Computed values

[HSE06] Hf16.67Si16.67O66.67 glass, Cl in an interstitial position (remark: this method missed its lab check; a learned potential made the glass; only 2 of 6 sites gave a value): standard deviation of the vertical -1 → 0 trap level above the valence band edge, taken over sites = 0.00 eV
[HSE06] Ti33.33O66.67 glass, Ge replacing Ti (remark: this method missed its lab check; a learned potential made the glass; only 2 of 6 sites gave a value): standard deviation of the vertical +1 → 0 trap level above the valence band edge, taken over sites = 0.27 eV
[HSE06] amorphous Si3N4, Sr on Si's site (remark: this method missed its lab check in oxides; a learned potential made the glass): standard deviation of the vertical -1 → -2 trap level above the valence band edge, taken over sites = 0.49 eV
[HSE06] amorphous SiO2, Cl on O's site (remark: this method missed its lab check; a learned potential made the glass; HSE06 spreads holes too much in silica; only 3 of 6 sites gave a value): standard deviation of the vertical 0 → +1 trap level above the valence band edge, taken over sites = 0.20 eV, standard deviation of the vertical 0 → -1 trap level above the valence band edge, taken over sites = 0.05 eV
[HSE06] La40O60 glass, Nb replacing La (remark: this method missed its lab check; a learned potential made the glass; only 2 of 6 sites gave a value): standard deviation of the vertical +2 → +1 trap level above the valence band edge, taken over sites = 0.04 eV, standard deviation of the vertical +1 → 0 trap level above the valence band edge, taken over sites = 0.29 eV
[HSE06] amorphous Zr2Al2O7, interstitial Cl (remark: this method missed its lab check; a learned potential made the glass): standard deviation of the vertical 0 → -1 trap level above the valence band edge, taken over sites = 0.18 eV
[HSE06] In–Ga–Zn–O glass (14.3 at.% In, 14.3 at.% Ga, 14.3 at.% Zn and 57.1 at.% O), substitutional N impurity at the O site (N_O) (remark: this method missed its lab check; a learned potential made the glass): standard deviation of the vertical -1 → 0 trap level above the valence band edge, taken over sites = 0.22 eV
[HSE06] amorphous ZrO2, Tl on Zr's site (remark: this method missed its lab check; a learned potential made the glass): standard deviation of the vertical 0 → -1 trap level above the valence band edge, taken over sites = 0.43 eV, standard deviation of the vertical -1 → 0 trap level above the valence band edge, taken over sites = 0.11 eV, standard deviation of the vertical -1 → -2 trap level above the valence band edge, taken over sites = 0.30 eV, standard deviation of the vertical -2 → -1 trap level above the valence band edge, taken over sites = 0.72 eV, standard deviation of the vertical -2 → -3 trap level above the valence band edge, taken over sites = 0.67 eV, standard deviation of the vertical -3 → -2 trap level above the valence band edge, taken over sites = 0.40 eV